DFT results

Formula & Symmetry & System & Method & Remark & Result \\
\hline
amorphous indium gallium oxide with an atomic In:Ga ratio of 1:1 & - & In atom (bonded to 5 O; 3.71 Å from the defect) at an O vacancy holding one H (charge +1; as H on metal; the missing O was bonded to 3 Ga; nearest metals Ga at 1.7 Å, Ga at 2.0 Å, Ga at 2.3 Å, Ga at 3.3 Å and In at 3.5 Å) & HSE06 on r2SCAN geometries & such values missed their lab check, which had only other elements; a learned potential made the glass & ¹¹⁵In NMR quadrupolar coupling parameter C_Q -237 MHz \\
rutile TiO2 & P42/mnm & Pd on Ti's site, net spin 2 μB at charge +2 and 1 μB at charge +1 & HISS & the same atoms are lower as another defect; depends on the cell's size; such values missed their lab check & vertical emission energy for recombination of a conduction band electron with the defect in charge state +2 2.17 eV \\
monoclinic HfO2 & - & complex formed by Si on the Hf site and an interstitial Li atom, charge 0, spin 1/2, about C1 symmetry, nucleus: O with 1 Li at 1.90 Å and 3 Hf at 2.12 to 2.21 Å, 2.73 Å from the atom with the most spin & r2SCAN on HSE06 geometries & this charge is never the stable one & ¹⁷O quadrupolar coupling constant C_Q 0.97 MHz; N↑ − N↓ in the atom's Voronoi cell 0.032 electrons \\
MoCl5 adsorbed on the clean Pt(111) surface & - & coverage 0.94 per nm², intact & rev-vdW-DF2 & the same calculation in r2SCAN+rVV10 missed its lab check & adsorption energy (negative if bound) -2.66 eV \\